Computed values

[DFT-PBEsol] diffusion of the Ru vacancy along the coincidence interface of RuAl(110) with Ti-terminated TiN(111), matched at 13:21 surface cells, rotated by 11.3°, TiN strained by 1.7% and -1.2% (remark: the same calculation in r2SCAN missed its lab check; an idealized interface): ΔE_seg (reference: same defect in bulk RuAl, negative = segregation favored) = -0.38 eV
[DFT-PBEsol] interstitial H diffusion along the Σ5 (210)[001] symmetric tilt boundary of CsCl-type RuAl (remark: not checked against measurements): ΔE_seg (reference: same defect in bulk RuAl, negative = segregation favored) = -0.46 eV